1. Au (Fm-3m), C_i defect, under 1 bar each of CH4 and H2, if no compound forms: r2SCAN+rVV10 on rescaled r2SCAN geometries (remark: the same calculation in r2SCAN missed its lab check on heats of solution) log₁₀ solubility of C (C/host atomic ratio) at 100 °C -63.8, log₁₀ solubility of C (C/host atomic ratio) at 400 °C -32.9, log₁₀ solubility of C (C/host atomic ratio) at 800 °C -18.3
2. chlorinated monoclinic HfO2(-111), with 9.2 Cl per nm², ligand transfer Cl* + H(Me2amd) → Me2amd* + HCl (Me2amd = N,N'-dimethylacetamidinate), which hands Me2amd to a top Hf atom (originally bonded to 4 O and 3 Cl), 1.31 nm² cell: rev-vdW-DF2//r2SCAN+rVV10 (remark: not checked against measurements; a far lower form of the product probably exists; a surface atom is also pulled from its site; includes the strain of a crowded layer) reaction energy with products still adsorbed, relative to the separated reactants 1.43 eV
3. amorphous InGaZnO4 with 6.9 OH per nm², band of the antisymmetric C-H stretch of CH3 bonded to Si (4 modes per cell) at the reacting site before the step O-H* + O-SiMe2(NMe2)* → (O)2SiMe2* + HNMe2 (earlier: SiMe2(NMe2)2 binds at O-H and loses NMe2 as HNMe2), 1.2 nm² cell: DFT (PBEsol) (remark: not checked against measurements; one small patch, and a learned potential made the glass) IR intensity per cell from the dynamic dipole normal to the surface 3.9 km/mol
4. loss of one H atom from adsorbed CH3CHCH2 to the surface, forming CH3CCH2* and H*, on Al-terminated NiAl(100): r2SCAN+rVV10//rev-vdW-DF2 (remark: the same calculation in rev-vdW-DF2 missed its lab check) forward barrier Ea,fwd, referenced to the adsorbed reactant 1.15 eV, ETS − E(gas-phase reactant) -0.65 eV